{"compound": "RbPrB12O", "space_group": "Imm2", "system": "no spin", "method": "r²SCAN", "enthalpy of formation [eV per atom]": -0.49}
{"compound": "Sr2Pd2Bi3", "space_group": "Cmcm", "method": "r2SCAN+rVV10", "enthalpy of formation [eV per atom]": -0.70}
{"compound": "Pt3Cd", "space_group": "Pm-3m", "method": "r²SCAN", "enthalpy of formation [eV per atom]": -0.24}
{"compound": "TiNb2O7", "space_group": "Cm", "method": "HSE06", "enthalpy of formation [eV per atom]": -2.88}
{"compound": "Cu6SnWS8", "space_group": "P-4m2", "method": "HSE06", "enthalpy of formation [eV per atom]": -0.42}
{"compound": "TlInSe", "space_group": "P31m", "method": "r2SCAN+rVV10", "enthalpy of formation [eV per atom]": -0.41}
{"compound": "Mn16O3SeF24", "space_group": "I222", "method": "r2SCAN+U", "enthalpy of formation [eV per atom]": -2.70}
{"compound": "Sc4Rh3Cu", "space_group": "Im-3m", "method": "r²SCAN", "enthalpy of formation [eV per atom]": -0.85}
{"compound": "Au6Zn8Sn", "space_group": "R-3", "method": "r²SCAN", "enthalpy of formation [eV per atom]": -0.17}
{"compound": "Pd72Si23As", "space_group": "P1", "method": "r²SCAN", "enthalpy of formation [eV per atom]": -0.60}
{"compound": "Sr16Rh8Ta7PO48", "space_group": "I4/m", "method": "r2SCANh", "enthalpy of formation [eV per atom]": -2.71}
{"compound": "dysprosium(III) sulfide (Dy2S3)", "space_group": "Pnma", "method": "r²SCAN", "enthalpy of formation [eV per atom]": -2.40}
{"compound": "Ca2Ni12As7", "space_group": "P-6", "method": "r²SCAN", "enthalpy of formation [eV per atom]": -0.49}
{"compound": "Cu16Mg7TiSn8Te32", "space_group": "I-42m", "method": "r2SCAN+rVV10", "enthalpy of formation [eV per atom]": -0.34}
{"compound": "CuInSnSe4", "space_group": "I-4", "method": "r²SCAN", "enthalpy of formation [eV per atom]": -0.50}
{"compound": "La3IrGe2", "space_group": "Pnma", "method": "PBEsol", "enthalpy of formation [eV per atom]": -0.83}
{"compound": "CaYb2O4", "space_group": "Pnma", "method": "r²SCAN", "enthalpy of formation [eV per atom]": -3.36}
{"compound": "CaGaO2Cl", "space_group": "C2/m", "method": "r2SCAN+rVV10", "enthalpy of formation [eV per atom]": -2.61}
{"compound": "Y6Bi17MoO36", "space_group": "P1", "method": "r²SCAN", "enthalpy of formation [eV per atom]": -1.88}
{"compound": "Hf4AlC2N", "space_group": "P63mc", "method": "r²SCAN", "enthalpy of formation [eV per atom]": -1.15}
{"compound": "T2-MgAl2C2", "method": "HSE06", "enthalpy of formation [eV per atom]": -0.14}
{"compound": "Dy3Au4Zn2", "space_group": "Amm2", "method": "r2SCAN+rVV10", "enthalpy of formation [eV per atom]": -0.81}
{"compound": "Fe3Al2Ge", "space_group": "P63/mmc", "method": "r²SCAN", "enthalpy of formation [eV per atom]": -0.14}
{"compound": "Nd3FeO6", "space_group": "Cmc21", "method": "r2SCAN+U", "enthalpy of formation [eV per atom]": -3.25}